DFT results

Within r2SCAN, rhombohedral Hg7S3Te4 (space group R3m, no. 160) is found to have a crystal density of 7.593 g/cc, a mean nearest-neighbour (NN) spacing of 2.681 Å, an a of 4.461 Å, a lattice constant c of 76.56 Å and an average distance from the Hg site to its 4 nearest neighbors of 2.738 Å.

In experiments on unstrained CoSi (B20, P213), the density is 6.5 g/cm³. B20 CoSi (space group P2_13, no. 198) (biaxial ε∥ = -1.5%, (110) plane) was studied in r2SCAN, where its crystal density equals 6.993 g/cc, its mean nearest-neighbour (NN) spacing equals 2.277 Å, its shortest bond length from Co to its first coordination sphere equals 2.265 Å, its longest center-to-vertex distance in the Co coordination polyhedron equals 2.725 Å and its out-of-plane strain ε⊥ for the (110) orientation equals 1.166 %.

Within r2SCAN, hexagonal Pb2V (space group P6_222, no. 180) (remark: not the ground state) is found to have a crystal density of 10.33 g/cc, a mean nearest-neighbour (NN) spacing of 3.172 Å, an a of 5.617 Å, a lattice constant c of 8.215 Å and an average distance from the Pb site to its 10 nearest neighbors of 3.221 Å.

Within r2SCAN, monoclinic Bi4Ni3PdZr3 (space group Pm, no. 6) is found to have a crystal density of 10.06 g/cc, a mean nearest-neighbour (NN) spacing of 2.675 Å, an a of 7.060 Å, a unit-cell parameter b of 4.306 Å, a lattice constant c of 7.564 Å and a conventional unit-cell parameter β of 92.47 °.

rhombohedral CrVTa3N5 (space group R3m, no. 160) was studied in r2SCAN, where its crystal density equals 11.74 g/cc, its mean nearest-neighbour (NN) spacing equals 2.125 Å, its a equals 3.098 Å, its lattice constant c equals 36.53 Å and its average distance from the Ta site to its 6 nearest neighbors equals 2.181 Å.

Within PBEsol, orthorhombic Mg8S3O2SeTe2 (space group Pmm2, no. 25) is found to have a crystal density of 3.134 g/cc, a mean nearest-neighbour (NN) spacing of 2.276 Å, an a of 4.024 Å, a unit-cell parameter b of 8.225 Å, a lattice constant c of 10.51 Å and a Mg-site bond distance averaged over the first neighbor shell of 2.359 Å.

Within PBEsol, Hf2ZrGeO8 (space group I-42m) is found to have a crystal density of 8.386 g/cc, a mean nearest-neighbour (NN) spacing of 1.937 Å, an a of 4.973 Å and a lattice constant c of 10.39 Å.

hexagonal Al3AgNi8 (space group P-6m2, no. 187) was studied in PBEsol, where its crystal density equals 7.819 g/cc, its mean nearest-neighbour (NN) spacing equals 2.370 Å, its a equals 4.058 Å, its lattice constant c equals 9.803 Å and its average distance from the Al site to its 11 nearest neighbors equals 2.520 Å.

Within r2SCAN, Nb3Al4 (space group I4/mmm) is found to have a crystal density of 5.444 g/cc, a mean nearest-neighbour (NN) spacing of 2.755 Å, an a of 3.292 Å, a lattice constant c of 21.77 Å and a Nb-site bond distance averaged over the first neighbor shell of 2.816 Å.

Within PBEsol, hexagonal La2AsTe (space group P6_3/mmc, no. 194) is found to have a crystal density of 6.461 g/cc, a mean nearest-neighbour (NN) spacing of 3.076 Å, an a of 4.345 Å, a lattice constant c of 15.10 Å and an average distance from the La site to its 6 nearest neighbors of 3.145 Å.

monoclinic SnInAu2 (space group Pm, no. 6) (Pm ordered phase, 0% dissimilar pairs) was studied in r2SCAN, where its crystal density equals 11.29 g/cc and its mean nearest-neighbour (NN) spacing equals 2.819 Å.

Within HSE06, tI16-B2CO is found to have a crystal density of 3.251 g/cc, a mean nearest-neighbour (NN) spacing of 1.584 Å, an a of 3.692 Å, a lattice constant c of 7.440 Å and an average distance from the O site to its 4 nearest neighbors of 1.643 Å.

trigonal Sn2V2S3Se5 (space group P3m1, no. 156) (alternating spin-up and spin-down (10-10) planes) was studied in rev-vdW-DF2, where its crystal density equals 5.245 g/cc and its mean nearest-neighbour (NN) spacing equals 2.554 Å.

Within HSE06, rhombohedral AuCa2P (space group R3m, no. 160) is found to have a crystal density of 4.639 g/cc, a mean nearest-neighbour (NN) spacing of 2.926 Å, an a of 4.228 Å, a lattice constant c of 21.37 Å and an average distance from the Ca site to its 6 nearest neighbors of 3.035 Å.

Within r2SCAN+D3(BJ), monoclinic Pt2HfSe4Te2 (space group Cm, no. 8) is found to have a crystal density of 8.626 g/cc, a mean nearest-neighbour (NN) spacing of 2.580 Å, an a of 19.09 Å, a unit-cell parameter b of 3.804 Å, a lattice constant c of 6.043 Å and a conventional unit-cell parameter β of 90.94 °.

monoclinic GaInSbAs (space group Pm, no. 6) was studied in r2SCAN, where its crystal density equals 5.511 g/cc, its mean nearest-neighbour (NN) spacing equals 2.577 Å, its a equals 7.515 Å, its unit-cell parameter b equals 4.327 Å, its lattice constant c equals 10.60 Å and its conventional unit-cell parameter β equals 90.44 °.

Within PBEsol, tetragonal CoLaGe (space group P4/nmm, no. 129) (alternating spin-up and spin-down (110) planes) is found to have a crystal density of 7.560 g/cc and a mean nearest-neighbour (NN) spacing of 2.598 Å.

Within r2SCAN, tetragonal Al4Cu3Pt (space group P4/mmm, no. 123) is found to have a crystal density of 7.653 g/cc, a mean nearest-neighbour (NN) spacing of 2.586 Å, an a of 3.089 Å, a lattice constant c of 11.23 Å and an average distance from the Pt site to its 8 nearest neighbors of 2.625 Å.

Within r2SCAN, Y3PdCd2 (space group P-3m1) is found to have a crystal density of 6.792 g/cc, a mean nearest-neighbour (NN) spacing of 3.115 Å, an a of 5.143 Å, a lattice constant c of 6.382 Å and an average distance from the Pd site to its 8 nearest neighbors of 3.134 Å.

tetragonal Sn2InPd9 (space group P4/mmm, no. 123) was studied in r2SCAN, where its crystal density equals 11.27 g/cc, its mean nearest-neighbour (NN) spacing equals 2.819 Å, its a equals 4.005 Å, its lattice constant c equals 12.03 Å and its average distance from the In site to its 12 nearest neighbors equals 2.841 Å.

orthorhombic CuCs3Ge4 (space group Pmmn, no. 59) was studied in r2SCAN, where its crystal density equals 4.391 g/cc, its mean nearest-neighbour (NN) spacing equals 2.921 Å, its a equals 7.260 Å, its unit-cell parameter b equals 13.23 Å, its lattice constant c equals 5.926 Å and its average distance from the Cu site to its 4 nearest neighbors equals 2.480 Å.

In experiments on SiP (Cmc21) at ambient pressure, the density is 2.4 g/cm³ (powder). Within r2SCAN, SiP (space group Pnnm) (at 8 GPa) is found to have a crystal density of 3.030 g/cc, a mean nearest-neighbour (NN) spacing of 2.270 Å and an average distance from the P site to its 3 nearest neighbors of 2.283 Å.

Within r2SCAN, monoclinic In5BNAs5 (space group Cm, no. 8) is found to have a crystal density of 5.714 g/cc, a mean nearest-neighbour (NN) spacing of 2.304 Å, an a of 20.64 Å, a unit-cell parameter b of 4.096 Å, a lattice constant c of 7.084 Å and a conventional unit-cell parameter β of 109.1 °.

orthorhombic Co4Mn3Ge (space group Cmcm, no. 63) was studied in r2SCAN, where its crystal density equals 8.541 g/cc, its mean nearest-neighbour (NN) spacing equals 2.457 Å, its a equals 5.693 Å, its unit-cell parameter b equals 11.37 Å and its lattice constant c equals 5.687 Å.

Within PBEsol, orthorhombic RuSrSe3 (space group Pnma, no. 62) is found to have a crystal density of 6.597 g/cc, a mean nearest-neighbour (NN) spacing of 2.603 Å, an a of 6.939 Å, a unit-cell parameter b of 9.923 Å, a lattice constant c of 6.224 Å and an average distance from the Se site to its 2 nearest neighbors of 2.527 Å.

HfCrIr6 (space group P4/mmm) was studied in PBEsol, where its crystal density equals 20.12 g/cc, its mean nearest-neighbour (NN) spacing equals 2.670 Å, its a equals 3.845 Å, its lattice constant c equals 7.723 Å and its average distance from the Ir site to its 12 nearest neighbors equals 2.723 Å.

Within PBEsol, tetragonal Pt5W (space group P4/mmm, no. 123) is found to have a crystal density of 21.27 g/cc, a mean nearest-neighbour (NN) spacing of 2.739 Å, an a of 2.750 Å, a lattice constant c of 11.96 Å and an average distance from the W site to its 12 nearest neighbors of 2.735 Å.

Within r2SCAN, VSnPtTe6 (space group Cm) is found to have a crystal density of 7.238 g/cc, a mean nearest-neighbour (NN) spacing of 2.743 Å, an a of 14.02 Å, a unit-cell parameter b of 3.980 Å, a lattice constant c of 9.434 Å and a conventional unit-cell parameter β of 99.71 °.

Within r2SCAN+rVV10, monoclinic C14H24CoN2O15P4 (space group C2/c, no. 15) is found to have a crystal density of 1.908 g/cc, a mean nearest-neighbour (NN) spacing of 1.172 Å and a conventional unit-cell parameter β of 90.72 °.

cubic Fe6Hf2B (space group Fm-3m, no. 225) was studied in r2SCAN, where its crystal density equals 10.47 g/cc, its mean nearest-neighbour (NN) spacing equals 2.148 Å, its a equals 7.640 Å and its Fe-site bond distance averaged over the first neighbor shell equals 1.990 Å.

Experimentally, IrI3 (monoclinic, C2/m) has a density of 7.4 g/cm³. IrI3 (space group R-3) was studied in r2SCAN+rVV10, where its crystal density equals 7.262 g/cc, its mean nearest-neighbour (NN) spacing equals 2.670 Å, its a equals 6.826 Å, its lattice constant c equals 19.48 Å and its average distance from the Ir site to its 6 nearest neighbors equals 2.673 Å.

Within PBEsol, tetragonal Al4Ag2PtRu (space group P4mm, no. 99) is found to have a crystal density of 8.728 g/cc, a mean nearest-neighbour (NN) spacing of 2.634 Å, an a of 3.106 Å, a lattice constant c of 12.22 Å and an average distance from the Ru site to its 8 nearest neighbors of 2.577 Å.